Simulation summary

## IrRuFeGe (space group F4̄3m)
DFT (r2SCAN) results
orbital-resolved DOS at EF for Fe 3d (eV⁻¹ per Fe atom): 1.15
orbital-resolved DOS at EF for Ru 4d (eV⁻¹ per Ru atom): 0.37
orbital-resolved DOS at EF for Ir 5d (eV⁻¹ per Ir atom): 0.35
orbital-resolved DOS at EF for Ge 4s (eV⁻¹ per Ge atom): 0.034
orbital-resolved DOS at EF for Ge 4p (eV⁻¹ per Ge atom): 0.11

## PuAcCs₂O₆ (space group Fm3̄m)
DFT (r2SCAN) results
splitting between the top valence band and the next same-spin band: 0.00 eV